Calculated properties

Q: What does one-shot HSE06 on r2SCAN+rVV10 orbitals and geometries give for a free-standing (100) slab of tetragonal (P42/nmc) Hf0.5Zr0.5O2 with 8 cation layers (indexed on a 3.6 × 3.6 × 5.2 Å cell, Hf and Zr in alternate planes, with 1 × (O replaced by 2 Cl) on each face per 37 Å² cell) (remark: this method missed its lab check; the k-mesh can miss a band edge)?
A: The ionisation energy (from the bulk band edge, mean of both faces) is 9.71 eV.